Calculations on the gas-phase reaction Hf(CH3O)(MeCp)2(CH3) + cyclo[OSiH2OSiH2OSiH2] → Hf(OSiH2OSiH2OSiH2(cyclo[C(CH3)CHCHCHCH]))(CH3O)(MeCp)(CH3) (second reactant: a molecular model of a siloxane ring of three Si; surface modeled: silica) with transition-state theory with Eckart tunneling on PW6B95-D3(BJ)//ωB97X-D3(BJ) (remark: not checked against measurements; a far lower saddle may exist) yield a log₁₀[k_∞(100 °C)/(cm³ molec⁻¹ s⁻¹)] of -38.5, a log₁₀[k_∞(200 °C)/(cm³ molec⁻¹ s⁻¹)] of -33.8, a log₁₀[k_∞(300 °C)/(cm³ molec⁻¹ s⁻¹)] of -30.7 and a log₁₀[k_∞(400 °C)/(cm³ molec⁻¹ s⁻¹)] of -28.4.
Calculations on the gas-phase protolysis Ga(CH3O)2(CH3) + CH3OH → Ga(CH3O)3 + CH4 with transition-state theory with Eckart tunneling on CCSD(T)//ωB97X-D3(BJ) (remark: the same calculation in ωB97M-V missed its lab check on rates; its basis overbinds saddles with such heavy atoms, so the barrier is probably too low) yield a log₁₀[k_∞(100 °C)/(cm³ molec⁻¹ s⁻¹)] of -23.6, a log₁₀[k_∞(200 °C)/(cm³ molec⁻¹ s⁻¹)] of -21.8, a log₁₀[k_∞(300 °C)/(cm³ molec⁻¹ s⁻¹)] of -20.6 and a log₁₀[k_∞(400 °C)/(cm³ molec⁻¹ s⁻¹)] of -19.7.
With transition-state theory with Eckart tunneling on PBE0-D3(BJ)//ωB97X-D3(BJ), we obtain for the gas-phase reaction Ti(CH3)Cl3 + HCOOH → Ti(HCOO)Cl3 + CH4 (remark: the same calculation in ωB97M-V missed its lab check on rates) a log₁₀[k_∞(100 °C)/(cm³ molec⁻¹ s⁻¹)] of -17.9, a log₁₀[k_∞(200 °C)/(cm³ molec⁻¹ s⁻¹)] of -17.4, a log₁₀[k_∞(300 °C)/(cm³ molec⁻¹ s⁻¹)] of -17.0 and a log₁₀[k_∞(400 °C)/(cm³ molec⁻¹ s⁻¹)] of -16.7.
Calculations on the gas-phase protolysis Si(OCH3)3(OH) + H2O → Si(OCH3)2(OH)2 + CH3OH with transition-state theory with Eckart tunneling on CCSD(T)//ωB97X-D3(BJ) (remark: the same calculation in ωB97M-V missed its lab check on rates) yield a log₁₀[k_∞(100 °C)/(cm³ molec⁻¹ s⁻¹)] of -27.6, a log₁₀[k_∞(200 °C)/(cm³ molec⁻¹ s⁻¹)] of -24.9, a log₁₀[k_∞(300 °C)/(cm³ molec⁻¹ s⁻¹)] of -23.1 and a log₁₀[k_∞(400 °C)/(cm³ molec⁻¹ s⁻¹)] of -21.8.
Calculations on the gas-phase ligand exchange HfH3F + SiH4 → HfH4 + SiH3F with transition-state theory with Eckart tunneling on PW6B95-D3(BJ)//ωB97X-D3(BJ) (remark: not checked against measurements) yield a log₁₀[k_∞(100 °C)/(cm³ molec⁻¹ s⁻¹)] of -27.8, a log₁₀[k_∞(200 °C)/(cm³ molec⁻¹ s⁻¹)] of -24.1, a log₁₀[k_∞(300 °C)/(cm³ molec⁻¹ s⁻¹)] of -21.8 and a log₁₀[k_∞(400 °C)/(cm³ molec⁻¹ s⁻¹)] of -20.2.
With transition-state theory with Eckart tunneling on r2SCAN-D4//ωB97X-D3(BJ), we obtain for the gas-phase reaction Mo(cyclo[CH2CHCHCHCHCHCH])(CO)2 + Si(NH2)(OSiH3)3 → MoH(NHSi(OSiH3)3)(cyclo[CH2CHCHCHCHCHCH])(CO)2 (second reactant: a molecular model of an amino group on oxide; surface modeled: silicon oxynitride) (remark: not checked against measurements) a log₁₀[k_∞(100 °C)/(cm³ molec⁻¹ s⁻¹)] of -16.7, a log₁₀[k_∞(200 °C)/(cm³ molec⁻¹ s⁻¹)] of -16.9, a log₁₀[k_∞(300 °C)/(cm³ molec⁻¹ s⁻¹)] of -17.0 and a log₁₀[k_∞(400 °C)/(cm³ molec⁻¹ s⁻¹)] of -17.0.
With transition-state theory with Eckart tunneling on PBE0-D3(BJ)//ωB97X-D3(BJ), we obtain for the gas-phase reaction AlH(CH3)Cl + HCl → AlHCl2 + CH4 (remark: the same calculation in ωB97M-V missed its lab check on rates) a log₁₀[k_∞(100 °C)/(cm³ molec⁻¹ s⁻¹)] of -13.0, a log₁₀[k_∞(200 °C)/(cm³ molec⁻¹ s⁻¹)] of -13.0, a log₁₀[k_∞(300 °C)/(cm³ molec⁻¹ s⁻¹)] of -13.0 and a log₁₀[k_∞(400 °C)/(cm³ molec⁻¹ s⁻¹)] of -13.0.
With transition-state theory with Eckart tunneling on PW6B95-D3(BJ)//ωB97X-D3(BJ), we obtain for the ligand-exchange channel of the gas-phase IrCl(CO)3 + SiH3N(CH3)2 reaction leading to Ir(N(CH3)2)(CO)3 + SiH3Cl (remark: not checked against measurements) a log₁₀[k_∞(100 °C)/(cm³ molec⁻¹ s⁻¹)] of -22.1, a log₁₀[k_∞(200 °C)/(cm³ molec⁻¹ s⁻¹)] of -20.8, a log₁₀[k_∞(300 °C)/(cm³ molec⁻¹ s⁻¹)] of -20.0 and a log₁₀[k_∞(400 °C)/(cm³ molec⁻¹ s⁻¹)] of -19.4.